First-principles data

At the ωB97M-V/SMD//B3LYP-D4 with no outer waters level, aqueous [Bi(NH3)4(H2O)4]³⁺ (distorted dodecahedral, singlet) shows a lowest Wiberg bond order from Bi to ammonia of 0.35, a highest Wiberg bond order from Bi to ammonia of 0.46, a smallest WBI between Bi and a coordinated water molecule of 0.07 and a maximum Bi–OH₂ Wiberg bond index of 0.17.